{"formula": "bare amorphous HfO2", "case": "reaction Hf* + 2 BCl3(g) → [2 B in Hf's place, with 2 Cl adsorbed]* + HfCl4(g) at a top Hf atom (originally bonded to 5 O), 1.19 nm² cell", "xc": "RPBE//r2SCAN+rVV10", "remark": "not checked against measurements; one patch of a glass that a learned potential made", "ΔE_conv [eV]": -3.18}
{"formula": "bare bixbyite In2O3(111)", "case": "reaction In* + GaCl3(g) → [1 Ga in In's place]* + InCl3(g) at a top In atom (originally bonded to 5 O), 1.78 nm² cell", "xc": "r2SCAN+rVV10", "remark": "not checked against measurements", "ΔE_conv [eV]": 0.28}